| compound | case | theory | remark | Zn 1s XPS binding energy shift (initial-state approximation) referenced to the mean of all Zn sites in the defect-free film [eV] | initial-state Zn 1s core-level binding energy shift relative to the same atom in the defect-free structure [eV] |
|---|---|---|---|---|---|
| a-InGaZnO₄ | Zn atom (bonded to 5 O; 2.80 Å from the defect) at interstitial H (charge -1; as a hydroxyl; nearest metals Ga at 2.6 Å, Zn at 2.6 Å, Zn at 2.8 Å, In at 2.9 Å and In at 3.1 Å) | DFT-r2SCAN | not checked against measurements; a learned potential made the glass; metals trap two of the electrons, and in HSE06 such forms are almost never as stable as charge +1; without the cell's charged background, about 0.2 eV higher per unit of positive charge; with the core hole its sign may differ | -0.19 | 0.01 |